gaseous Co(iPr-amd)2⁻, triplet, anion of: bis(N,N'-diisopropylacetamidinato)cobalt | ωB97X-D3(BJ) (remark: the ion is at best metastable) | q_Hirshfeld(Co) 0.08 e | least positive Hirshfeld charge on one N,N'-diisopropylacetamidinato ligand -0.55 e | most positive Hirshfeld charge on one N,N'-diisopropylacetamidinato ligand -0.53 e | integrated spin density on the Co atom (Hirshfeld partitioning) 1.92 | Hirshfeld spin population on each N,N'-diisopropylacetamidinato ligand 0.04